Calculated properties

## (110) monoclinic Ti₃TaNb surface in C2/m, #12, film thickness 6.4 Å
r2SCAN meta-GGA results
surface energy: 2.23 J/m²

## (112̄0) trigonal Cs₃Cl₂Br surface in P3̄m1, #164, film thickness 12.4 Å
HSE06 hybrid DFT results
surface energy: 0.18 J/m²

## (112̄0) hexagonal Co₂AgAl surface in P6̄m2, #187, film thickness 4.0 Å
EAM (force field) results
surface energy: 1.53 J/m²

## Ga3Al2As5 in I-4m2, (100) surface, 8.0 Å film
PET-MAD-S 1.6 (machine-learned potential) results
surface energy: 0.74 J/m²

## (100) orthorhombic FeCoPt surface in Imm2, #44, film thickness 3.9 Å
DFT (PBEsol) results
surface energy: 2.47 J/m²

## (110) tetragonal NbAu₄ surface in I4/m, #87, film thickness 4.5 Å
r2SCAN meta-GGA results
surface energy: 1.20 J/m²

## TaNb2WC4 in R3m, (11-20) surface, 4.7 Å film
PET-OMat-S (machine-learned potential) results
surface energy: 2.67 J/m²

## (001) orthorhombic SrIrO₃ surface, film thickness 5.5 Å
SevenNet-l3i5 (machine-learned potential) results
surface energy: 0.80 J/m²

## (100) orthorhombic Au₂In₂Bi surface in Cmc2₁, #36, film thickness 6.4 Å
r2SCAN meta-GGA results
surface energy: 0.54 J/m²

## SrPb2F6 in Immm, (100) surface, 8.3 Å film
HSE06 hybrid DFT results
surface energy: 0.30 J/m²

## BaSrCa2Sb2O in I4mm, (100) surface, 7.2 Å film
r²SCAN+rVV10 results
surface energy: 1.10 J/m²

## monoclinic ScO₂ (scandium dioxide) in C2/m, #12, (010) surface, film thickness 8.4 Å
r²SCAN+D3(BJ) results
surface energy: 1.81 J/m²